Formula  Symmetry  System  Functional  Remark  Result
In3Se  R-3m  (10-10) surface, 6.8 Å film  HSE06 hybrid DFT  doubtful: it includes the strain energy of another functional's geometry  surface energy 0.26 J/m2
UB12  Fm-3m  (001) surface, 3.7 Å film  r²SCAN+rVV10  -  density of states within about 0.2 eV of the Fermi level 0.589 states/eV per atom